Computed values

According to r2SCAN, Sr<sub>2</sub>Zn<sub>3</sub>Sn [Fmmm, no. 69] has a Fermi-level DOS projected onto Sr 4d orbitals (per eV per Sr atom) of 0.67, a Fermi-level DOS projected onto Zn 3d orbitals (per eV per Zn atom) of 0.006, a Fermi-level DOS projected onto Sn 5s orbitals (per eV per Sn atom) of 0.019 and a Fermi-level DOS projected onto Sn 5p orbitals (per eV per Sn atom) of 0.48.
At the r2SCAN level, Rh<sub>3</sub>CuGa<sub>4</sub> [I4/mmm, no. 139] shows a Fermi-level DOS projected onto Rh 4d orbitals (per eV per Rh atom) of 0.40, a Fermi-level DOS projected onto Cu 3d orbitals (per eV per Cu atom) of 0.11, a Fermi-level DOS projected onto Ga 4s orbitals (per eV per Ga atom) of 0.035 and a Fermi-level DOS projected onto Ga 4p orbitals (per eV per Ga atom) of 0.16.
At the r2SCAN level, Ti10Si3As3 [P-62m] shows a Fermi-level DOS projected onto Ti 3d orbitals (per eV per Ti atom) of 0.96, a Fermi-level DOS projected onto Si 3p orbitals (per eV per Si atom) of 0.065, a Fermi-level DOS projected onto As 4s orbitals (per eV per As atom) of 0.009 and a Fermi-level DOS projected onto As 4p orbitals (per eV per As atom) of 0.052.
According to r²SCAN+rVV10, Y<sub>7</sub>AuSe<sub>5</sub> [Cmcm, no. 63] has a Fermi-level DOS projected onto Y 4d orbitals (per eV per Y atom) of 0.80, a Fermi-level DOS projected onto Au 5d orbitals (per eV per Au atom) of 0.10 and a Fermi-level DOS projected onto Se 4p orbitals (per eV per Se atom) of 0.079.
At the r2SCAN level, Ba<sub>2</sub>AgZn [Amm2, no. 38] shows a Fermi-level DOS projected onto Ba 5d orbitals (per eV per Ba atom) of 1.11, a Fermi-level DOS projected onto Ag 4d orbitals (per eV per Ag atom) of 0.026 and a Fermi-level DOS projected onto Zn 3d orbitals (per eV per Zn atom) of 0.005.
According to r2SCAN, Ti<sub>5</sub>Ta [Cm, no. 8] has a Fermi-level DOS projected onto Ti 3d orbitals (per eV per Ti atom) of 0.92 and a Fermi-level DOS projected onto Ta 5d orbitals (per eV per Ta atom) of 0.65.
According to r2SCAN, BaSr<sub>2</sub>Al<sub>9</sub> [R-3m, no. 166] has a Fermi-level DOS projected onto Ba 5d orbitals (per eV per Ba atom) of 0.50, a Fermi-level DOS projected onto Sr 4d orbitals (per eV per Sr atom) of 0.41 and a Fermi-level DOS projected onto Al 3p orbitals (per eV per Al atom) of 0.34.
At the r2SCAN level, ZrTi<sub>3</sub>Zn<sub>4</sub> [P4/mmm, no. 123] shows a Fermi-level DOS projected onto Zr 4d orbitals (per eV per Zr atom) of 0.33, a Fermi-level DOS projected onto Ti 3d orbitals (per eV per Ti atom) of 0.38 and a Fermi-level DOS projected onto Zn 3d orbitals (per eV per Zn atom) of 0.006.
At the r2SCAN level, CaAu<sub>3</sub>Sb [P2<sub>1</sub>/c, no. 14] shows a Fermi-level DOS projected onto Ca 3d orbitals (per eV per Ca atom) of 0.22, a Fermi-level DOS projected onto Au 5d orbitals (per eV per Au atom) of 0.079, a Fermi-level DOS projected onto Sb 5s orbitals (per eV per Sb atom) of 0.028 and a Fermi-level DOS projected onto Sb 5p orbitals (per eV per Sb atom) of 0.69.
At the r²SCAN+rVV10 level, InSnSb [P3m1, no. 156] shows a Fermi-level DOS projected onto In 5s orbitals (per eV per In atom) of 0.095, a Fermi-level DOS projected onto In 5p orbitals (per eV per In atom) of 0.30, a Fermi-level DOS projected onto Sn 5s orbitals (per eV per Sn atom) of 0.077, a Fermi-level DOS projected onto Sn 5p orbitals (per eV per Sn atom) of 0.28, a Fermi-level DOS projected onto Sb 5s orbitals (per eV per Sb atom) of 0.041 and a Fermi-level DOS projected onto Sb 5p orbitals (per eV per Sb atom) of 0.24.
According to r2SCAN, NbMoGaC [P6<sub>3</sub>mc, no. 186] has a Fermi-level DOS projected onto Nb 4d orbitals (per eV per Nb atom) of 0.78, a Fermi-level DOS projected onto Mo 4d orbitals (per eV per Mo atom) of 0.93, a Fermi-level DOS projected onto Ga 4s orbitals (per eV per Ga atom) of 0.075, a Fermi-level DOS projected onto Ga 4p orbitals (per eV per Ga atom) of 0.18 and a Fermi-level DOS projected onto C 2p orbitals (per eV per C atom) of 0.11.
According to r2SCAN, Zr2Pd5Pt5 [C2/m] has a Fermi-level DOS projected onto Zr 4d orbitals (per eV per Zr atom) of 0.25, a Fermi-level DOS projected onto Pd 4d orbitals (per eV per Pd atom) of 0.56 and a Fermi-level DOS projected onto Pt 5d orbitals (per eV per Pt atom) of 0.55.
At the r2SCAN level, SrMgAg2Ge [Imm2] shows a Fermi-level DOS projected onto Sr 4d orbitals (per eV per Sr atom) of 0.58, a Fermi-level DOS projected onto Ag 4d orbitals (per eV per Ag atom) of 0.063, a Fermi-level DOS projected onto Ge 4s orbitals (per eV per Ge atom) of 0.035 and a Fermi-level DOS projected onto Ge 4p orbitals (per eV per Ge atom) of 0.75.
At the r²SCAN+U level, Cu<sub>3</sub>Fe(PO<sub>4</sub>)<sub>4</sub> [Pm, no. 6] shows a Fermi-level DOS projected onto Cu 3d orbitals (per eV per Cu atom) of 0.11, a Fermi-level DOS projected onto Fe 3d orbitals (per eV per Fe atom) of 0.063, a Fermi-level DOS projected onto P 3p orbitals (per eV per P atom) of 0.003 and a Fermi-level DOS projected onto O 2p orbitals (per eV per O atom) of 0.19.
According to r2SCAN, Ni3Pt4Zn2 [C2/m] has a Fermi-level DOS projected onto Ni 3d orbitals (per eV per Ni atom) of 0.88, a Fermi-level DOS projected onto Pt 5d orbitals (per eV per Pt atom) of 0.38 and a Fermi-level DOS projected onto Zn 3d orbitals (per eV per Zn atom) of 0.011.
According to r2SCAN, ScZr<sub>2</sub>Ag [P4mm, no. 99] has a Fermi-level DOS projected onto Sc 3d orbitals (per eV per Sc atom) of 0.90, a Fermi-level DOS projected onto Zr 4d orbitals (per eV per Zr atom) of 0.71 and a Fermi-level DOS projected onto Ag 4d orbitals (per eV per Ag atom) of 0.039.
At the r²SCAN+U level, Ni2PuO6 [Pnnm] shows a Fermi-level DOS projected onto Ni 3d orbitals (per eV per Ni atom) of 0.30, a Fermi-level DOS projected onto Pu 6d orbitals (per eV per Pu atom) of 0.015, a Fermi-level DOS projected onto Pu 5f orbitals (per eV per Pu atom) of 0.36 and a Fermi-level DOS projected onto O 2p orbitals (per eV per O atom) of 0.27.
At the r2SCAN level, Mg<sub>8</sub>Ir<sub>2</sub>Au [C2/m, no. 12] shows a Fermi-level DOS projected onto Ir 5d orbitals (per eV per Ir atom) of 0.37 and a Fermi-level DOS projected onto Au 5d orbitals (per eV per Au atom) of 0.041.
At the r2SCAN level, La<sub>2</sub>PtIn<sub>8</sub> [P4/mmm, no. 123] shows a Fermi-level DOS projected onto La 5d orbitals (per eV per La atom) of 0.49, a Fermi-level DOS projected onto La 4f orbitals (per eV per La atom) of 0.13, a Fermi-level DOS projected onto Pt 5d orbitals (per eV per Pt atom) of 0.19, a Fermi-level DOS projected onto In 5s orbitals (per eV per In atom) of 0.066 and a Fermi-level DOS projected onto In 5p orbitals (per eV per In atom) of 0.25.
At the r2SCAN level, Y2Cu2Sn3 [Cmcm] shows a Fermi-level DOS projected onto Y 4d orbitals (per eV per Y atom) of 0.47, a Fermi-level DOS projected onto Cu 3d orbitals (per eV per Cu atom) of 0.067, a Fermi-level DOS projected onto Sn 5s orbitals (per eV per Sn atom) of 0.016 and a Fermi-level DOS projected onto Sn 5p orbitals (per eV per Sn atom) of 0.23.
At the r2SCAN level, CsTe2O6 [Fd-3m] shows a Fermi-level DOS projected onto Te 5s orbitals (per eV per Te atom) of 0.053, a Fermi-level DOS projected onto Te 5p orbitals (per eV per Te atom) of 0.010 and a Fermi-level DOS projected onto O 2p orbitals (per eV per O atom) of 0.025.
At the r2SCAN level, Zr<sub>4</sub>AuGaC<sub>2</sub> [P-6m2, no. 187] shows a Fermi-level DOS projected onto Zr 4d orbitals (per eV per Zr atom) of 0.84, a Fermi-level DOS projected onto Au 5d orbitals (per eV per Au atom) of 0.11, a Fermi-level DOS projected onto Ga 4s orbitals (per eV per Ga atom) of 0.023, a Fermi-level DOS projected onto Ga 4p orbitals (per eV per Ga atom) of 0.29 and a Fermi-level DOS projected onto C 2p orbitals (per eV per C atom) of 0.13.
At the r2SCAN level, ScCu6Zn6 [Immm] shows a Fermi-level DOS projected onto Sc 3d orbitals (per eV per Sc atom) of 1.57, a Fermi-level DOS projected onto Cu 3d orbitals (per eV per Cu atom) of 0.10 and a Fermi-level DOS projected onto Zn 3d orbitals (per eV per Zn atom) of 0.008.
At the r2SCAN level, La<sub>3</sub>Pd<sub>2</sub>Zn<sub>2</sub>Si<sub>4</sub> [Immm, no. 71] shows a Fermi-level DOS projected onto La 5d orbitals (per eV per La atom) of 0.88, a Fermi-level DOS projected onto La 4f orbitals (per eV per La atom) of 0.081, a Fermi-level DOS projected onto Pd 4d orbitals (per eV per Pd atom) of 0.32, a Fermi-level DOS projected onto Zn 3d orbitals (per eV per Zn atom) of 0.013 and a Fermi-level DOS projected onto Si 3p orbitals (per eV per Si atom) of 0.32.
According to r2SCAN, BaCu<sub>2</sub>SbAs [P4/nmm, no. 129] has a Fermi-level DOS projected onto Ba 5d orbitals (per eV per Ba atom) of 0.19, a Fermi-level DOS projected onto Cu 3d orbitals (per eV per Cu atom) of 0.20, a Fermi-level DOS projected onto Sb 5s orbitals (per eV per Sb atom) of 0.013, a Fermi-level DOS projected onto Sb 5p orbitals (per eV per Sb atom) of 0.64, a Fermi-level DOS projected onto As 4s orbitals (per eV per As atom) of 0.041 and a Fermi-level DOS projected onto As 4p orbitals (per eV per As atom) of 0.50.
At the r2SCAN level, ScNbCo [C2/m, no. 12] shows a Fermi-level DOS projected onto Sc 3d orbitals (per eV per Sc atom) of 0.62, a Fermi-level DOS projected onto Nb 4d orbitals (per eV per Nb atom) of 0.73 and a Fermi-level DOS projected onto Co 3d orbitals (per eV per Co atom) of 0.48.
At the r2SCAN level, Sc<sub>4</sub>MgPdGa<sub>2</sub> [R-3m, no. 166] shows a Fermi-level DOS projected onto Sc 3d orbitals (per eV per Sc atom) of 0.63, a Fermi-level DOS projected onto Pd 4d orbitals (per eV per Pd atom) of 0.16, a Fermi-level DOS projected onto Ga 4s orbitals (per eV per Ga atom) of 0.013 and a Fermi-level DOS projected onto Ga 4p orbitals (per eV per Ga atom) of 0.097.
According to r2SCAN, LaPtAl11 [C2/m] has a Fermi-level DOS projected onto La 5d orbitals (per eV per La atom) of 0.67, a Fermi-level DOS projected onto La 4f orbitals (per eV per La atom) of 0.18, a Fermi-level DOS projected onto Pt 5d orbitals (per eV per Pt atom) of 0.22 and a Fermi-level DOS projected onto Al 3p orbitals (per eV per Al atom) of 0.24.
According to r2SCAN, Sc<sub>5</sub>TiZn<sub>4</sub> [P4/mmm, no. 123] has a Fermi-level DOS projected onto Sc 3d orbitals (per eV per Sc atom) of 0.98, a Fermi-level DOS projected onto Ti 3d orbitals (per eV per Ti atom) of 0.58 and a Fermi-level DOS projected onto Zn 3d orbitals (per eV per Zn atom) of 0.018.
According to r2SCAN, Cu3Au2 [Immm] has a Fermi-level DOS projected onto Cu 3d orbitals (per eV per Cu atom) of 0.097 and a Fermi-level DOS projected onto Au 5d orbitals (per eV per Au atom) of 0.080.
At the r2SCAN level, Sr<sub>2</sub>Au<sub>3</sub>In<sub>6</sub> [P-62m, no. 189] shows a Fermi-level DOS projected onto Sr 4d orbitals (per eV per Sr atom) of 0.30, a Fermi-level DOS projected onto Au 5d orbitals (per eV per Au atom) of 0.060, a Fermi-level DOS projected onto In 5s orbitals (per eV per In atom) of 0.055 and a Fermi-level DOS projected onto In 5p orbitals (per eV per In atom) of 0.36.
At the r2SCAN level, Fr<sub>2</sub>NaAu<sub>2</sub> [C2/c, no. 15] shows a Fermi-level DOS projected onto Au 5d orbitals (per eV per Au atom) of 0.017.